Simulation summary

## Ga2YLuO6 in Imm2, no. 44, lattice fixed to that of LuYAl2O6
DFT-r2SCAN results
remark: doubtful
hole effective mass m_h* harmonically averaged over directions: 0.870 mₑ